DFT results

hexagonal Ca3Ag3As2Sb (No. 189) | DFT (PBEsol) | heat of formation -0.79 eV per atom